Computed values

We ran TM on the (110) surface of Ba3Ca (space group P4/mmm) (10.1 Å film) and found that its E_vac − EF is 2.54 eV. When a nanosheet of Cu₂Bi₂O₂SSe (space group No. 99) (3 layers thick) is calculated with SOGGA (remark: doubtful), the E_vac − EF is 6.01 eV. When Mg₇InSn₂ (100) (space group No. 139) (film thickness 9.6 Å) is calculated with LDA, the E_vac − EF is 3.78 eV. We ran r2SCAN+SOC on BaGa₅ (112̄0) (space group No. 191) (film thickness 9.1 Å) and found that its E_vac − EF is 3.24 eV. When Sc₄InBiN₂ (112̄0) (space group No. 187) (film thickness 4.9 Å) is calculated with r2SCAN, the E_vac − EF is 3.53 eV. We ran r2SCAN+rVV10 on SrCoSi (100) (space group No. 129) (film thickness 7.7 Å) and found that its E_vac − EF is 3.28 eV. When the (11-20) surface of Sc2SeS (space group R3m) (5.5 Å film) is calculated with HSE06, the E_vac − EF is 3.20 eV. We ran TM on MgNiSi (010) (space group No. 62) (film thickness 7.9 Å) and found that its E_vac − EF is 4.38 eV. When AuCuIn₄ (101) (space group No. 123) (film thickness 14.8 Å) is calculated with r2SCAN, the E_vac − EF is 4.13 eV. When the (110) surface of V4Pt5Au (space group P4/mmm) (7.6 Å film) is calculated with LDA, the E_vac − EF is 4.88 eV. When Nb₄Mo (100) (space group No. 87) (film thickness 10.9 Å) is calculated with PBEsol, the E_vac − EF is 3.96 eV. We ran optB88-vdW on a (010) film of Hf3Pd2NiGaAl2 (about 12 Å thick ({10-10} on the underlying hexagonal axes), with Cu for the outermost Pd) and found that its E_vac − EF is 4.24 eV. We ran PBEsol on the (110) surface of Ag4Cu (space group P4/mmm) (8.1 Å film) and found that its E_vac − EF is 4.42 eV. We ran LDA on Mo₂C (112̄0) (space group No. 166) (film thickness 5.9 Å) and found that its E_vac − EF is 4.02 eV. Experiment gives Mo2C (phase not stated) a work function of 4.74 eV. When the (110) surface of Sc2ZrPd (space group P4/mmm) (11.6 Å film) is calculated with r2SCAN, the E_vac − EF is 3.45 eV. When the (110) surface of Sc2IrAl (space group P4/mmm) (9.3 Å film) is calculated with r2SCAN, the E_vac − EF is 4.01 eV.